Calculated properties

| formula | space group | system | functional | result |
|---|---|---|---|---|
| Mg1 O2 Zn1 | P3m1 | substitutional indium on the zinc site, substitution level 1/9 | r2SCAN | substitution energy 1.4 eV |
| W2Ag | Fmmm | - | MACE-MPA-0 (machine-learned potential) | volume 16 Å³ per atom |
| ScCrFeCoO6 | R3 | - | r2SCAN | net moment 0.8 μB per atom |
| MgCuAl2 | - | (001) film, about 11 Å thick, with In for the outermost Al | PBEsol | work function 4.2 eV |
| Cu1 Pt1 Sn2 | Pnnm | - | PET-OMat-S (machine-learned potential) | lowest optical phonon at the zone centre (negative if imaginary) 45.29 cm⁻¹ |
| Ga2AlAsSb2 | - | (010) film, about 9 Å thick ({100} on the underlying tetragonal axes) | PBE | electron affinity 3.9 eV |
| S2 Se2 Ti1 Zr1 | P-3m1 | neutral sulfur-on-selenium antisite defect, 24-atom supercell | LDA | density of states within about 0.4 eV of the Fermi level 0.201 states/eV per atom |
| Sn2SiGe3 | P3m1 | (11-20) surface, 6.3 Å film, hydrogen-capped | rev-vdW-DF2 | calculated band gap 1.2 eV |